First-principles data

ordered Sc0.5In0.5N (space group R-3m, no. 166), uniaxially strained by -3% along [0001]; GGA-PBEsol; static εr: 40.2
wurtzite CuI (space group P63mc); GGA-PBE (remark: doubtful); static εr: 7.7 [expt.: CuI (F-43m): static permittivity = 6.5]
hydrophilite (calcium chloride); r2SCAN+D4; static εr: 6.5 [expt.: static permittivity = 10.5 (deformed rutile)]
ScAl3O6 (space group P-3m1, no. 164); GGA-PBEsol; static εr: 14.4
cubic antiperovskite Na3OCl, +2% biaxial strain parallel to (001); DFT-LDA; static εr: 18.9
Ga2InP3 (space group P3m1, no. 156); GGA-PBEsol (remark: doubtful); static εr: 13.6
Mg2CdBeS4 (space group Cm, no. 8); GGA-PBEsol; static εr: 8.2
Sr2ZrGeO6 (space group Fm-3m); GGA-PBEsol; static εr: 31.8
alpha-aluminium oxide, at p = 9 GPa; GGA-PBEsol; static εr: 9.4 [expt.: Al2O3 (R-3c) at ambient pressure: static permittivity = 9.7 (at 10 GHz, substrate)]
bismuth trichloride (BiCl3) (space group C2/m, no. 12), in the unit cell of BiBr3; PBE+D3(BJ); static εr: 11.3
rock-salt MgS (space group Fm-3m), -1.5% biaxial strain in the (001) plane; GGA-PBE; static εr: 15.3 [expt.: unstrained MgS (rock salt, Fm-3m): static permittivity = 11]
C3Si (space group P-4m2, no. 115), -2% biaxial strain parallel to (001); GGA-PBEsol; static εr: 9.0
ZnGaAlSe4 (space group I-4, no. 82), at p = 1 GPa; r²SCAN; static εr: 8.9
lanthanum oxyfluoride (LaOF) (space group P4/nmm, no. 129); GGA-PBEsol (remark: doubtful); static εr: 35.7
Mg2ZnO3 (space group I4/mmm, no. 139), under biaxial strain of +1.6% in the (001) plane, other dimensions fixed; GGA-PBEsol; static εr: 16.1
LiBPbO4 (space group I-4); GGA-PBEsol; static εr: 11.2